Simulation summary

amorphous InGaZnO$_4$ quenched at 3 K/ps, Zn atom (bonded to 4 O; 3.79 Å from the defect) at an O vacancy (charge +2; the missing O was bonded to 1 In and 2 Ga; nearest metals Ga at 2.2 Å, In at 2.5 Å, Ga at 2.7 Å, Ga at 3.2 Å and In at 3.7 Å) by HSE06 on r2SCAN geometries (remark: such values missed their lab check; a learned potential made the glass; includes a lasting rearrangement of the glass) => quadrupole coupling C_Q of ⁶⁷Zn 9.4 MHz